Simulation summary

amorphous Ga-Zn-O with Ga:Zn = 1:2, O atom (neighbours Zn at 1.88 Å (which has 4 O), Zn at 1.89 Å (3 O), Zn at 1.91 Å (4 O); 3.21 Å from the defect) at an O vacancy (charge 0; the missing O was bonded to 1 Ga and 3 Zn; nearest metals Zn at 1.6 Å, Zn at 1.7 Å, Ga at 1.8 Å, Zn at 2.3 Å and Zn at 3.5 Å)
functional: HSE06 on r²SCAN geometries
remark: such values missed their lab check; a learned potential made the glass
C_Q(¹⁷O): 4.75 MHz
quadrupolar asymmetry parameter ηQ: 0.35

Y atom inserted into amorphous ZrO₂, q = +3, mean over supercells
functional: r²SCAN+rVV10 on r²SCAN geometries
remark: not checked against measurements; a learned potential made the glass; a lower path may be missing
energy barrier to migrate 10 Å from the most stable site: 4.64 eV

alpha-Al2O3 (space group R-3c), C on Al's site next to C on Al's site, charge +3, spin 1/2, about C1 symmetry, nucleus: O with 3 Al at 1.80 to 1.84 Å, 2.63 Å from the atom with the most spin
functional: r²SCAN on HSE06 geometries
¹⁷O quadrupolar coupling constant CQ: 3.62 MHz
spin density integrated over the atom's Voronoi cell: 0.042 electrons

a free-standing (111) film of 5 cation layers cut from non-polar orthorhombic (Pbcn) Hf0.5Zr0.5O2, indexed on a 4.9 × 5.7 × 5.2 Å cell, Hf and Zr in alternate planes, in-plane lattice relaxed, with areas as cut, bare
functional: r²SCAN+rVV10
remark: not checked against measurements; the film left that phase as it relaxed, and what it became depends on the search
ECoN in cation layer 1 from the surface (mean of both sides): 6.4
ECoN in cation layer 2 from the surface (mean of both sides): 6.7
ECoN in cation layer 3 from the surface (mean of both sides): 6.7